At the DFT (r2SCAN) level, rhombohedral ScAlSe3 in No. 160 (carriers: electrons, per-atom: 0.1) shows a Tc at 0.1 e/atom electron doping (r2SCAN) of 1.1 K, a superconducting critical temperature Tc at an electron doping of 0.1 per atom (anisotropic theory, r2SCAN) of 1.1 K, a r2SCAN λep at 0.1 e⁻/atom doping of 0.48 and a r2SCAN logarithmically averaged phonon energy ħω_log with 0.1 added electrons per atom of 11.3 meV. According to DFT (r2SCAN), orthorhombic BaSnSeS2 in No. 62 (carriers: electrons, per-atom: 0.1) has a Tc at 0.1 e/atom electron doping (r2SCAN) of 11.1 K, a superconducting critical temperature Tc at an electron doping of 0.1 per atom (anisotropic theory, r2SCAN) of 11.8 K, a r2SCAN λep at 0.1 e⁻/atom doping of 1.05 and a r2SCAN logarithmically averaged phonon energy ħω_log with 0.1 added electrons per atom of 12.6 meV.